DFT results

HSE06-D3(BJ)//r²SCAN+rVV10 run on amorphous Al2O3 surface with an OH density of 7.2 nm⁻², reaction Mo(MeCp)(CO)2(NO) → Mo(MeCp)(CO)(NO)* + CO (Mo(MeCp)(CO)2(NO) = dicarbonyl(methylcyclopentadienyl)(nitrosyl)molybdenum) at a full inhibitor layer of bis(dimethylamino)dimethylsilane (bound by SiMe2(NMe2)2 + H* → SiC4H12N* + C2H7N; 1.8 per nm²), less one molecule per cell,, surface cell area 1.11 nm² (remark: not checked against measurements; an unconfirmed saddle; one patch of a glass that a learned potential made; the slab has a lower form) finished: transition-state energy (relative to the separated reactants) = 0.29 eV, activation barrier (from the adsorbed state) = 1.38 eV, shift of the transition-state energy by the inhibitor (inhibited less uninhibited surface, each at its best site) = 0.16 eV
r²SCAN+rVV10 run on SiN:H (Si-rich, amorphous, H content 13 at.%, model Si52N56H16), reaction Si-N + H2 → Si-H + H-N of one molecule with one Si-N bond, at one 1.79 Å bond picked for a low product, with the attacked Si bonded to 3 N and 1 Si, and the leaving N to 3 Si at angles of 111° and 128° to the bond (remark: barely checked against measurements; the glass is a bond-switching model; probably about 0.2 eV too low, to judge by coupled cluster on molecules) finished: transition-state energy (relative to the free gas and the empty glass) = 1.85 eV, activation barrier (from the molecule's lowest state beside the bond) = 1.69 eV
optB88-vdW//r²SCAN+rVV10 run on bare copper(111), reaction HfCp(NMe2)3 → Hf(C5H5)(NMe2)2* + NMe2* (HfCp(NMe2)3 = (cyclopentadienyl)tris(dimethylamido)hafnium) at a full inhibitor layer of CF3COOH (bound by CF3COOH → C2O2F3* + ½ H2; 6.1 per nm²), surface cell area 1.48 nm² (remark: not checked against measurements; a lower path may exist; from a constrained structure, not a true saddle; the inhibitors move aside, over an unknown barrier) finished: transition-state energy (relative to the separated reactants) = 4.75 eV, shift of the transition-state energy by the inhibitor (inhibited less uninhibited surface, each at its best site) = 5.15 eV
r²SCAN+rVV10 run on bare tungsten(110), reaction SiH2(NEt2)2 → SiH(NEt2)2* + H* (SiH2(NEt2)2 = bis(diethylamino)silane) at a full inhibitor layer of butanethiol (bound by BuSH → C4H9* + S* + ½ H2; 2.7 per nm²), less one molecule per cell,, surface cell area 1.48 nm² (remark: not checked against measurements; an unconfirmed saddle) finished: transition-state energy (relative to the separated reactants) = -3.15 eV, shift of the transition-state energy by the inhibitor (inhibited less uninhibited surface, each at its best site) = 0.80 eV
r²SCAN+rVV10 run on bare platinum(111), reaction [C5H6O2]H* + HfCl4 → [C5H6O2]HfCl3* + HCl at a full inhibitor layer of acetylacetone (enol) (bound by Hacac → C5H7O2* + ½ H2; 2.4 per nm²), surface cell area 1.67 nm² (remark: not checked against measurements) finished: transition-state energy (relative to the separated reactants) = -0.41 eV, activation barrier (from the adsorbed state) = 0.79 eV, reaction energy (from the separated reactants to the separated products) = -0.33 eV
ωB97M-V//r²SCAN+rVV10 run on a-Si3N4 with an areal density of 4.3 per nm² for NH2 and 4.3 per nm² for NH, reaction [C2H3O2]* + HfCp(NMe2)3 → NMe2* + [C2H3O2]Hf(C5H5)(NMe2)2 (HfCp(NMe2)3 = (cyclopentadienyl)tris(dimethylamido)hafnium) at a full inhibitor layer of acetic acid (bound by AcOH + NH2* → C2H3O2* + NH3; 4.3 per nm²), surface cell area 1.16 nm² (remark: not checked against measurements; a higher saddle may lie on the way; its edge-sharing tetrahedra may be unusually reactive; one patch of a glass that a learned potential made; the slab has a lower form) finished: transition-state energy (relative to the separated reactants) = 2.06 eV, activation barrier (from the adsorbed state) = 3.06 eV
optB88-vdW//r²SCAN+rVV10 run on amorphous Ta2O5 surface with an OH density of 4.7 nm⁻², reaction [C2H3O2]* + HfCl4 → Cl* + [C2H3O2]HfCl3* at a full inhibitor layer of acetic acid (bound by AcOH + OH* → C2H3O2* + H2O; 3.9 per nm²), less one molecule per cell,, surface cell area 1.27 nm² (remark: not checked against measurements; from a constrained structure, not a true saddle; one patch of a glass that a learned potential made; the slab has a lower form) finished: transition-state energy (relative to the separated reactants) = -1.78 eV, activation barrier (from the adsorbed state) = 0.21 eV
optB88-vdW//r²SCAN+rVV10 run on bare Ru(0001), reaction RuO4 → RuO3* + O* at a full inhibitor layer of trimethoxy(propyl)silane (bound by Si(nPr)(OMe)3 → SiC6H15O3* + ½ H2; 1.9 per nm²), 1.57 nm² cell (remark: not checked against measurements; a structure isn't fully relaxed; from a constrained structure, not a true saddle; its electronic state is in doubt) finished: transition-state energy (relative to the separated reactants) = -4.27 eV, shift of the transition-state energy by the inhibitor (inhibited less uninhibited surface, each at its best site) = 0.29 eV
rev-vdW-DF2//r²SCAN+rVV10 run on amorphous SiO2 surface with an OH density of 4.1 nm⁻², reaction [C2H3O2]* + Ta(NMe2)5 → NMe2* + [C2H3O2]Ta(NMe2)4 (Ta(NMe2)5 = pentakis(dimethylamido)tantalum) at a full inhibitor layer of acetic acid (bound by AcOH + OH* → C2H3O2* + H2O; 3.4 per nm²), surface cell area 1.45 nm² (remark: not checked against measurements; from a constrained structure, not a true saddle; one patch of a glass that a learned potential made; the slab has a lower form) finished: transition-state energy (relative to the separated reactants) = 1.65 eV, activation barrier (from the adsorbed state) = 2.24 eV
rev-vdW-DF2 on r²SCAN+rVV10 geometries run on a-HfO2, reaction Hf-O + H2 → Hf-H + H-O of one molecule with one Hf-O bond, at one representative 2.17 Å Hf–O bond, attacked Hf coordinated by 7 O, leaving O by 4 Hf at 101°, 106° and 130° to that bond (remark: barely checked against measurements; a learned potential made the glass; probably about 0.2 eV too low, to judge by coupled cluster on molecules; the search is unsure in glasses with a metal; the attacked bond doesn't fully break) finished: transition-state energy (relative to the free gas and the empty glass) = 2.26 eV, activation barrier (from the molecule's lowest state beside the bond) = 1.82 eV
rev-vdW-DF2//r²SCAN+rVV10 run on clean TiN(100) surface, reaction MoF6 → MoF6* (between the inhibitors) at a full inhibitor layer of ethanol (bound by EtOH → C2H5O* + ½ H2; 6.7 per nm²), surface cell area 1.78 nm² (remark: not checked against measurements; the top may be a constrained point on the way into the layer) finished: transition-state energy (relative to the separated reactants) = -0.02 eV
rev-vdW-DF2 on r²SCAN+rVV10 geometries run on amorphous InGaZnO4, reaction In-O + H2O → In-OH + H-O of one molecule with one In-O bond, at one 2.27 Å bond picked as typical, with the attacked In bonded to 6 O, and the leaving O to 2 Ga, 1 Zn and 1 In at angles of 95°, 96° and 96° to the bond (remark: barely checked against measurements; a learned potential made the glass; other bonds change too; probably about 0.2 eV too low, to judge by coupled cluster on molecules; the search is unsure in glasses with a metal; the attacked bond doesn't fully break; a higher saddle may lie on the way) finished: transition-state energy (relative to the free gas and the empty glass) = 1.28 eV